Calculated properties

Compound  Space group  Method  Bulk modulus B [GPa]
trigonal Pt3Pd2Cu intermetallic  P-3m1  DFT (PBEsol)  242